{"compound": "Ti3NbMoAl", "space_group": "I4/mmm", "method": "HISS", "density of states within about 0.4 eV of the Fermi level [states/eV per atom]": 0.928}
{"compound": "MoRu2IrAl2", "space_group": "I4mm", "method": "r2SCAN", "density of states within about 0.4 eV of the Fermi level [states/eV per atom]": 0.438, "highest zone-centre vibration of the computed cell [cm⁻¹]": 396.9}
{"compound": "O₂Ti₃VZr₂", "space_group": "Imm2, no. 44", "method": "PBEsol", "density of states within about 0.4 eV of the Fermi level [states/eV per atom]": 0.708, "shear modulus (Hill average) [GPa]": 81.05, "Young's modulus (Hill average) [GPa]": 208.6, "highest zone-centre vibration of the computed cell [cm⁻¹]": 539.6, "energy of mixing from ZrTi2O and ZrV2O in the Cmmm structure [meV/atom]": -0.004, "Poisson's ratio (Hill average)": 0.287}
{"compound": "PSSeZr₂", "space_group": "P2/m, no. 10", "method": "HSE03+SOC", "density of states within about 0.4 eV of the Fermi level [states/eV per atom]": 0.278}
{"compound": "Hg₂LaMg₂", "space_group": "Fmmm, no. 69", "method": "optB86b-vdW", "density of states within about 0.4 eV of the Fermi level [states/eV per atom]": 0.712}
{"compound": "As₂Bi₆La₃Sb", "space_group": "C2/m, no. 12", "system": "(010) plane strained biaxially by +0.5%", "method": "PBEsol", "density of states within about 0.4 eV of the Fermi level [states/eV per atom]": 0.553, "energy relative to the unstrained cell [meV/atom]": 0.517, "mean in-plane stress, positive in tension [GPa]": 0.581}
{"compound": "Bi₂MgZnZr₂", "space_group": "Imma, no. 74", "method": "HSE06", "density of states within about 0.4 eV of the Fermi level [states/eV per atom]": 0.361, "energy of mixing from MgZrBi and ZnZrBi in the P4/nmm structure [meV/atom]": 9.666}
{"compound": "Ni5Ge", "space_group": "P2/m", "method": "PBEsol", "density of states within about 0.4 eV of the Fermi level [states/eV per atom]": 1.234, "spin polarisation near the Fermi level [%]": -17.36, "highest zone-centre vibration of the computed cell [cm⁻¹]": 309.9, "largest spin moment on one atom [μB]": 0.198}
{"compound": "D022 Al₃Nb", "space_group": "I4/mmm, no. 139", "method": "BEEF-vdW", "density of states within about 0.4 eV of the Fermi level [states/eV per atom]": 0.182}
{"compound": "Cr₂Ni₃Pt₃", "space_group": "Fmmm, no. 69", "method": "PBEsol+SOC", "density of states within about 0.4 eV of the Fermi level [states/eV per atom]": 1.245, "largest spin moment on one atom [μB]": 2.501, "largest orbital moment on one atom, in size [μB]": 0.079}
{"compound": "Ag₃BaSn", "space_group": "Fmm2, no. 42", "method": "r2SCAN", "density of states within about 0.4 eV of the Fermi level [states/eV per atom]": 0.403}
{"compound": "ordered Sn₀.₂₅Ge₁.₇₅C", "space_group": "P3m1, no. 156", "system": "[112̄0] axis strained uniaxially by +0.5%", "method": "PBEsol", "density of states within about 0.4 eV of the Fermi level [states/eV per atom]": 0.170, "energy relative to the unstrained cell [meV/atom]": 0.218, "uniaxial stress, positive in tension [GPa]": 0.865}